{"compound": "Pd2 Se3", "space_group": "Cmcm, orthorhombic", "system": "2D sheet, 1 layer", "method": "HSE06+D3", "theoretical Eg^dir [eV]": 1.456}
{"compound": "Mo2 Se4 Te2 W1", "space_group": "Cm, monoclinic", "system": "2D sheet, 2 layers", "method": "N12-SX", "theoretical Eg^dir [eV]": 1.276}
{"compound": "Ga2 S1 Te1", "space_group": "C2/m, monoclinic", "system": "2D sheet, 1 layer", "method": "HSE06+D3", "theoretical Eg^dir [eV]": 2.200}
{"compound": "As1 B2 In1 P2 (11-20) surface", "space_group": "P3m1, trigonal", "system": "7.0 Å film", "method": "HSE", "theoretical Eg^dir [eV]": 1.380}